formula	symmetry	functional	result
K3Sr(CO3)(PO4)	P21/m	HSE06	theoretical energy gap 6.0 eV
Sc4SbTe2Se	P2/m	r2SCAN	CIELAB lightness L* 62; CIELAB a* (+ red, − green) 1; b* (CIELAB color) 0.00; C* value in CIELAB color space 1
GaIr4La2P3	No. 115	r2SCAN	average net Bader charge per La atom 1.60 e; average net Bader charge per Ir atom -0.73 e; average net Bader charge per Ga atom 0.55 e; average net Bader charge per P atom -0.27 e
Ta6NbAl	Pm-3	r2SCAN	optical reflectivity R at 450 nm 55 %; optical reflectivity R at 550 nm 63 %; optical reflectivity R at 633 nm 63 %; optical reflectivity R at 650 nm 63 %
AgCsTeS3	No. 14	r²SCAN+rVV10	nearest-neighbour Te–S distance 2.37 angstrom; nearest-neighbour Ag–S distance 2.57 angstrom; nearest-neighbour Cs–S distance 3.51 angstrom
LiCoAlF6	P42nm	r²SCAN+U	EFG V_zz (Li) 0.052 ×10²¹ V/m²; asymmetry parameter of the electric field gradient at Li 0.87; Li quadrupolar coupling magnitude 0.050 MHz; maximum lithium nuclear quadrupole resonance (NQR) frequency 0.028 MHz; EFG V_zz (Co) -10.0 ×10²¹ V/m²; asymmetry parameter of the electric field gradient at Co 0.21
NaMnO4	P21/c	r²SCAN shifted to the HSE06 gap	principal index of refraction at λ = 589 nm with vibration direction 11° from c 2.28; refractive index n_b at 589 nm 2.31; real part of the refractive index at 589 nm with the electric field 48° off the a axis 2.33
LuHCl2	No. 194	r²SCAN+rVV10 shifted to the HSE06 gap	RI (long-wavelength limit) 1.98; ε_inf 3.92; index of refraction n for 589 nm light 2.02; long-wavelength Δn 0.099; birefringence (λ = 589 nm) 0.111; Abbe number 36